First-principles data

Compound  Space group  System  Functional  Remark  Maximum zone-center phonon frequency (no LO-TO splitting) [cm^-1]
CdLa2GeO6  No. 123  -  MACE-MPA-0 (machine-learned potential)  without LO-TO splitting  788
Al5CuRu2IrCo  No. 6  -  SevenNet-0 (machine-learned potential)  without LO-TO splitting  364
CaPbTe2  P4/mmm  +1.6% biaxial strain in the (001) plane  DFT (PBE)  without LO-TO splitting  146
gold gallium selenide (AuGaSe2)  No. 156  -  MACE-MPA-0 (machine-learned potential)  without LO-TO splitting  229
sodium chromium telluride (NaCrTe2)  No. 166  -  SevenNet-0 (machine-learned potential)  without LO-TO splitting  207
KAsO2  No. 57  +1% biaxial strain in the (100) plane  DFT (PBEsol)  without LO-TO splitting  823
C15 Ru2Th  -  +2% biaxial strain in the (001) plane  CHGNet 0.3.0 (machine-learned potential)  without LO-TO splitting  68
ordered CuGa0.5In0.5O2  No. 164  -  MACE-MPA-0 (machine-learned potential)  without LO-TO splitting  658